compound; space group; case; theory; remark; result
trigonal Ga3AlIn2N6(10-10) surface; No. 157; thickness t = 4.9 Å; HSE06@PBE; -; calculated energy band gap 1.85 eV
trigonal InGa2Bi3; No. 156; neutral Li at an interstitial site, relative to the pure elements, supercell of 24 atoms; revPBE; doubtful: it includes the strain energy of another functional's geometry; ΔE_f -0.38 eV